{"formula": "tetragonal Cd4HgSe5", "sg": "I-4", "xc": "Stillinger-Weber (force field)", "Hill shear modulus [GPa]": 28.42, "E_Hill [GPa]": 72.37, "elastic modulus C11 [GPa]": 87.09, "elastic modulus C12 [GPa]": 34.38, "elastic modulus C13 [GPa]": 37.95, "elastic modulus C33 [GPa]": 83.53}
{"formula": "rhombohedral NbO4Zr", "sg": "R-3m", "xc": "SevenNet-l3i5 (machine-learned potential)", "Hill shear modulus [GPa]": 68.62, "E_Hill [GPa]": 188.4, "elastic modulus C11 [GPa]": 330.1, "elastic modulus C12 [GPa]": 187.1, "elastic modulus C13 [GPa]": 219.4, "elastic modulus C33 [GPa]": 309.5}
{"formula": "rhombohedral Nb5W2", "sg": "R-3m", "case": "on the lattice of V5W2", "xc": "PET-MAD-S 1.6 (machine-learned potential)", "Hill shear modulus [GPa]": 98.77, "E_Hill [GPa]": 273.9, "elastic modulus C11 [GPa]": 526.4, "elastic modulus C12 [GPa]": 332.8, "elastic modulus C13 [GPa]": 344.7, "elastic modulus C33 [GPa]": 528.6}
{"formula": "tetragonal As2CdLa2O2Zn", "sg": "P-4m2", "xc": "BEEF-vdW", "Hill shear modulus [GPa]": 31.66, "E_Hill [GPa]": 81.34, "elastic modulus C11 [GPa]": 140.7, "elastic modulus C12 [GPa]": 37.04, "elastic modulus C13 [GPa]": 36.56}
{"formula": "tetragonal CsNa2Se4Ta", "sg": "I-42m", "xc": "PET-MAD-S 1.6+D3(BJ) (machine-learned potential)", "Hill shear modulus [GPa]": 5.84, "E_Hill [GPa]": 16.08, "elastic modulus C11 [GPa]": 41.13, "elastic modulus C12 [GPa]": 19.24, "elastic modulus C13 [GPa]": 12.18, "elastic modulus C33 [GPa]": 30.08}
{"formula": "C6H17BiN2O5", "sg": "P-1", "xc": "rVV10", "Hill shear modulus [GPa]": 5.92, "E_Hill [GPa]": 15.73, "Poisson's ratio from the Hill-averaged bulk and shear moduli": 0.329}
{"formula": "tetragonal AuV", "sg": "P4/mmm", "xc": "PET-OMat-S (machine-learned potential)", "Hill shear modulus [GPa]": 55.72, "E_Hill [GPa]": 148.5, "elastic modulus C11 [GPa]": 203.7, "elastic modulus C12 [GPa]": 101.2, "elastic modulus C13 [GPa]": 125.4, "elastic modulus C33 [GPa]": 227.5}
{"formula": "SnSe2", "sg": "R-3m", "case": "on the lattice of ZrSe2", "xc": "DFT-LDA", "Hill shear modulus [GPa]": 18.42, "E_Hill [GPa]": 47.41, "elastic modulus C11 [GPa]": 119.3, "elastic modulus C12 [GPa]": 40.06, "elastic modulus C13 [GPa]": 19.55}
{"formula": "Ga4PAsSb2", "sg": "Amm2", "case": "at 1 GPa", "xc": "DFT (PBEsol)", "Hill shear modulus [GPa]": 36.13, "E_Hill [GPa]": 91.61, "Poisson's ratio from the Hill-averaged bulk and shear moduli": 0.268, "longitudinal sound speed in the polycrystalline material [km/s]": 4.621, "transverse wave speed cT in a polycrystalline solid [km/s]": 2.602, "ΘD (elastic) [K]": 297.0}
{"formula": "tetragonal Ag4LiSc5", "sg": "P4/mmm", "xc": "MACE-MPA-0 (machine-learned potential)", "Hill shear modulus [GPa]": 29.96, "E_Hill [GPa]": 76.76, "elastic modulus C11 [GPa]": 87.56, "elastic modulus C12 [GPa]": 49.11, "elastic modulus C13 [GPa]": 44.43, "elastic modulus C33 [GPa]": 77.09}
{"formula": "monoclinic Cu2GeMgS2Te2", "sg": "C2", "xc": "SevenNet-l3i5 (machine-learned potential)", "Hill shear modulus [GPa]": 16.80, "E_Hill [GPa]": 46.02, "Poisson's ratio from the Hill-averaged bulk and shear moduli": 0.369, "longitudinal sound speed in the polycrystalline material [km/s]": 4.165, "transverse wave speed cT in a polycrystalline solid [km/s]": 1.896, "ΘD (elastic) [K]": 220.2}
{"formula": "Zn7S2Te5", "sg": "R3m", "xc": "MACE-MPA-0 (machine-learned potential)", "Hill shear modulus [GPa]": 20.63, "E_Hill [GPa]": 53.84, "elastic modulus C11 [GPa]": 77.39, "elastic modulus C12 [GPa]": 32.87, "elastic modulus C13 [GPa]": 24.95, "elastic modulus C33 [GPa]": 94.63}
{"formula": "orthorhombic HgNTa3", "sg": "Cmcm", "xc": "MACE-MPA-0 (machine-learned potential)", "Hill shear modulus [GPa]": 60.43, "E_Hill [GPa]": 162.8, "Poisson's ratio from the Hill-averaged bulk and shear moduli": 0.347, "longitudinal sound speed in the polycrystalline material [km/s]": 4.000, "transverse wave speed cT in a polycrystalline solid [km/s]": 1.935, "ΘD (elastic) [K]": 259.2}
{"formula": "triclinic C44H34N2S6", "sg": "P-1", "xc": "rVV10", "Hill shear modulus [GPa]": 4.19, "E_Hill [GPa]": 11.15, "Poisson's ratio from the Hill-averaged bulk and shear moduli": 0.329}
{"formula": "tetragonal Ag2Cu2S4Ti", "sg": "I-42m", "xc": "DFT (r2SCAN)", "Hill shear modulus [GPa]": 22.26, "E_Hill [GPa]": 59.88, "elastic modulus C11 [GPa]": 102.0, "elastic modulus C12 [GPa]": 39.98, "elastic modulus C13 [GPa]": 50.45}
{"formula": "trigonal AsGe2PRb2", "sg": "P3m1", "xc": "SOGGA11", "Hill shear modulus [GPa]": 19.08, "E_Hill [GPa]": 47.24, "elastic modulus C11 [GPa]": 63.65, "elastic modulus C12 [GPa]": 20.73, "elastic modulus C13 [GPa]": 11.70}